DFT results

[optB88-vdW on rev-vdW-DF2 geometries] uncoated RuAl(110) substrate, ordered monolayer of the phosphonic acid C11H25O3P (R-PO(OH)2 → RPO3H* + ½ H2, R = undecyl) (remark: this kind of calculation missed its lab check; r2SCAN+rVV10's magnetism here may be an artefact): packing density with the lowest energy per molecule (out of 3.19 and 3.99) = 3.19 molecules/nm²
[BEEF-vdW on rev-vdW-DF2 geometries] bare Ir(111), ordered monolayer of the phosphonic acid C11H25O3P (R-PO(OH)2 → RPO3H* + ½ H2, R = undecyl) (remark: this kind of calculation missed its lab check): packing density with the lowest energy per molecule (out of 3.93, 4.49 and 5.24) = 4.49 molecules/nm²
[r2SCAN+rVV10 on rev-vdW-DF2 geometries] uncoated AlN(10-10) substrate, ordered monolayer of the thiol C11H22S (R-SH → RS* + H*, R = undec-10-enyl, H* on a surface anion) (remark: this kind of calculation missed its lab check): packing density with the lowest energy per molecule (out of 2.59, 3.24 and 4.32) = 3.24 molecules/nm²
[optB88-vdW on rev-vdW-DF2 geometries] clean Ag(111), ordered monolayer of the carboxylic acid C11H5F17O2 (R-COOH → RCOO* + ½ H2, R = 1H,1H,2H,2H-perfluorodecyl) (remark: this kind of calculation missed its lab check): packing density with the lowest energy per molecule (out of 2.32, 2.78 and 3.47) = 3.47 molecules/nm²
[optB88-vdW on rev-vdW-DF2 geometries] clean Rh(111), ordered monolayer of the thiol C11H25NS (R-SH → RS* + ½ H2, R = 11-aminoundecyl) (remark: this kind of calculation missed its lab check): packing density with the lowest energy per molecule (out of 4.02, 4.6 and 5.36) = 4.02 molecules/nm²
[r2SCAN+rVV10 on rev-vdW-DF2 geometries] bare Ta(110), ordered monolayer of the phosphonic acid C18H39O3P (R-PO(OH)2 → RPO3* + H2, R = octadecyl) (remark: this kind of calculation missed its lab check): packing density with the lowest energy per molecule (out of 3.72, 4.35 and 5.21) = 3.72 molecules/nm²
[r2SCAN+rVV10 on rev-vdW-DF2 geometries] clean Ru(10-10), ordered monolayer of the phosphonic acid C12H27O3P (R-PO(OH)2 → RPO3H* + ½ H2, R = dodecyl) (remark: this kind of calculation missed its lab check): packing density with the lowest energy per molecule (out of 3.49 and 4.36) = 4.36 molecules/nm²
[BEEF-vdW on rev-vdW-DF2 geometries] clean Cu(100), ordered monolayer of the thiol C6HF5S (R-SH → RS* + ½ H2, R = pentafluorophenyl) (remark: this kind of calculation missed its lab check; without the metal adatoms that real thiolates bind): packing density with the lowest energy per molecule (out of 2.63, 3.16 and 3.94) = 3.94 molecules/nm²
[r2SCAN+rVV10 on rev-vdW-DF2 geometries] bare Au(111), ordered monolayer of the amine C6H7N (R-NH2 → RNH2*, R = phenyl) (remark: this kind of calculation missed its lab check; without the herringbone reconstruction; at one density or more, no molecule is bonded to the surface; at one density or more, not every molecule is bonded to the surface): packing density with the lowest energy per molecule (out of 3.43, 3.92 and 4.58) = 3.92 molecules/nm²
[rev-vdW-DF2] H-terminated Si(110) (one H per surface Si atom), ordered monolayer of the alkyne C6H10 (Si-H* + R-C≡CH → Si-CH=CHR*, R = butyl) (remark: this kind of calculation missed its lab check): packing density with the lowest energy per molecule (out of 3.19 and 4.79) = 3.19 molecules/nm²
[optB88-vdW on rev-vdW-DF2 geometries] uncoated rutile-phase TiO₂(110), ordered monolayer of the sulfonic acid C6H6O3S (R-SO3H → RSO3* + H*, R = phenyl, H* on a surface anion) (remark: this kind of calculation missed its lab check; sensitive to the slab's thickness; at one density or more, not every molecule is bonded to the surface; at one density or more, protons moved, so the layer isn't quite the equation's product): packing density with the lowest energy per molecule (out of 2.61, 3.49 and 5.23) = 2.61 molecules/nm²
[optB88-vdW on rev-vdW-DF2 geometries] clean Pt(111), ordered monolayer of the phosphonic acid C8H19O3P (R-PO(OH)2 → RPO3H* + ½ H2, R = octyl) (remark: this kind of calculation missed its lab check; at one density or more, includes a rearrangement of the surface): packing density with the lowest energy per molecule (out of 3.75, 4.28 and 5) = 3.75 molecules/nm²
[optB88-vdW on rev-vdW-DF2 geometries] uncoated rutile-phase GeO₂(110), ordered monolayer of the alcohol C10H5F17O (R-OH → RO* + H*, R = 1H,1H,2H,2H-perfluorodecyl, H* on a surface anion) (remark: this kind of calculation missed its lab check; sensitive to the slab's thickness; at one density or more, protons moved, so the layer isn't quite the equation's product): packing density with the lowest energy per molecule (out of 2.24, 2.8 and 3.74) = 2.80 molecules/nm²
[BEEF-vdW on rev-vdW-DF2 geometries] bare β-Ga2O3(010), ordered monolayer of the phosphonic acid C12H27O3P (R-PO(OH)2 → RPO3H* + H*, R = dodecyl, H* on a surface anion) (remark: this kind of calculation missed its lab check; at one density or more, protons moved, so the layer isn't quite the equation's product; at one density or more, includes a rearrangement of the surface): packing density with the lowest energy per molecule (out of 1.46, 2.91 and 4.37) = 1.46 molecules/nm²
[r2SCAN+rVV10 on rev-vdW-DF2 geometries] bare GaN(10-10), ordered monolayer of the carboxylic acid C12H22O2 (R-COOH → RCOO* + H*, R = undec-10-enyl, H* on a surface anion) (remark: this kind of calculation missed its lab check): packing density with the lowest energy per molecule (out of 2.43, 3.04 and 4.06) = 3.04 molecules/nm²
[BEEF-vdW on rev-vdW-DF2 geometries] diamond(111) surface whose top C atoms each carry one H, ordered monolayer of the alkene C10H20 (C-H* + R-CH=CH2 → C-CH2CH2R*, R = octyl) (remark: this kind of calculation missed its lab check): packing density with the lowest energy per molecule (out of 3.65, 4.56 and 5.21) = 5.21 molecules/nm²